First-principles data

formula & space group & system & method & remark & substitution energy E_sub [eV] \\
\hline
Hf2Zn2Ga & P4/mbm & mercury-for-gallium substitution (Hg_{Ga}), on 1 of 6 sublattice sites & PBEsol & - & 0.4 \\
Mg3TiZn8 & P3m1 & tin-for-magnesium substitution (Sn_{Mg}) (next to 4 Mg and 12 Zn), on 1 of 9 sublattice sites & r2SCAN+SOC & doubtful: it includes the strain energy of another functional's geometry & 0.8 \\
Sc2TeSe & P63/mmc & sulfur-for-tellurium substitution (S_{Te}), on 1 of 8 sublattice sites & r2SCAN+SOC & doubtful: it includes the strain energy of another functional's geometry & -1.0 \\
thallium pentaphosphide (TlP5) & Pmc21 & silicon-for-phosphorus substitution (Si_{P}) (site 4 of 8), on 1 of 20 sublattice sites & PET-OMat-S (machine-learned potential) & - & 0.9 \\
HfZr2Cu & P4/mmm & tantalum-for-hafnium substitution (Ta_{Hf}), on 1 of 8 sublattice sites & rev-vdW-DF2 & doubtful: it includes the strain energy of another functional's geometry & 0.5 \\
palladium silicide (Pd2Si) & Fm-3m & bismuth-for-silicon substitution (Bi_{Si}), on 1 of 8 sublattice sites & revTPSS & doubtful: it includes the strain energy of another functional's geometry & 2.5 \\
β-molybdenum digermanide & I4/mmm & gold-for-molybdenum substitution (Au_{Mo}), on 1 of 16 sublattice sites & r²SCAN & - & 2.8 \\
Te₄O₉ & R3̄, No. 148 & Au-for-Te substitution (6-fold site), substituted fraction x = 1/8 & r2SCAN+D3(BJ) & doubtful & 6.4 \\
orthorhombic iron disilicide & - & sulfur-for-silicon substitution (S_{Si}) (site 2 of 2), on 1 of 16 sublattice sites & vdW-DF2 & doubtful: it includes the strain energy of another functional's geometry & 1.5 \\
Zn4SSeTe2 & R3m & iodine-for-selenium substitution (I_{Se}) (site 2 of 2), on 1 of 6 sublattice sites & HSE06 & - & 2.1 \\
AgZn2InTe4 & I-42m & Pb substituting for In, 1 in 4 & MACE-MPA-0 (machine-learned potential) & - & 0.8 \\
In3Te4 & R-3m & B substituting for Te (3-fold site), 1 in 16 & r2SCAN+rVV10 & - & 3.6 \\
IrCo7Si8 & R3 & manganese-for-cobalt substitution (Mn_{Co}) (site 3 of 3), on 1 of 14 sublattice sites & BEEF-vdW & doubtful: it includes the strain energy of another functional's geometry & 0.5 \\
4H-silicon carbide & - & tungsten-for-silicon substitution (W_{Si}) (site 1 of 2), on 1 of 16 sublattice sites & PBEsol & doubtful & 4.7 \\
ThSi2-type YSi2 & I41/amd & La substituting for Y, 1 in 10 & AM05 & doubtful: it includes the strain energy of another functional's geometry & -0.2 \\
AgInSe2O8 & C2/m & sulfur-for-oxygen substitution (S_{O}) (site 2 of 3), on 1 of 32 sublattice sites & LDA & doubtful: it includes the strain energy of another functional's geometry & 1.8 \\
Sc5SeS4 & R-3m & tellurium-for-selenium substitution (Te_{Se}), on 1 of 4 sublattice sites & HSE06 & doubtful: it includes the strain energy of another functional's geometry & 1.2 \\
W2B & I4/mcm & N substituting for B, 1 in 8 & PBEsol & - & 2.6 \\
C54 titanium disilicide & Fddd & tin-for-titanium substitution (Sn_{Ti}), on 1 of 12 sublattice sites & PET-OMat-S (machine-learned potential) & - & 4.6 \\
Zr2Si & I4/mcm & Nb substituting for Si, 1 in 8 & WC & doubtful: it includes the strain energy of another functional's geometry & 3.6 \\
CdZn5Se4Te2 & Cm & mercury-for-zinc substitution (Hg_{Zn}) (site 5 of 5), on 1 of 15 sublattice sites & PBEsol+D3(BJ) & doubtful: it includes the strain energy of another functional's geometry & 0.7 \\
Sc3Au2Ga4 & C2/m & Zn substituting for Ga (next to 1 Au and 2 Ga), 1 in 16 & LDA & doubtful: it includes the strain energy of another functional's geometry & 0.2 \\
InAl7N8 & Pm & phosphorus-for-nitrogen substitution (P_{N}) (site 2 of 8), on 1 of 16 sublattice sites & r²SCAN & - & 3.3 \\
ZrVAg & P4/nmm & W substituting for V, 1 in 8 & LDA & doubtful: it includes the strain energy of another functional's geometry & -0.1 \\